First-principles data

non-crystalline InGaZnO4, Ga atom (bonded to 4 O; 3.58 Å from the defect) at interstitial H (charge +1; as a hydroxyl; nearest metals Zn at 2.5 Å, Zn at 2.5 Å, In at 2.6 Å, Zn at 2.7 Å and Ga at 3.1 Å); LAK on r²SCAN geometries (remark: such values missed their lab check; a learned potential made the glass; includes a lasting rearrangement of the glass); quadrupole coupling C_Q of ⁷¹Ga 16.6 MHz